formula & method & remark & electron barrier [eV] & hole barrier [eV] \\
\hline
α-Ti$_3$AlC$_2$ (0001) on cubic lithium selenide (111) & r2SCAN+rVV10 with HSE06 band edges & this method failed a lab check: a barrier's change between two metals on one substrate & 0.36 & 3.32 \\